At the DFT (LDA) level, As8 Ge1 Se8 Sn7 (P2) shows an energy of mixing from GeAsSe and SnAsSe in the Pnna structure of 3.565 meV/atom.